First-principles data

DFT-LDA predicts that Zn7Al (Fm-3m, #225) has an atomic volume of 14 Å³/atom.
DFT-LDA gives MnIrRhSn (Pmmm) (remark: not the ground state) a lowest optical phonon frequency at Γ (imaginary shown as negative) of 112.4 1/cm.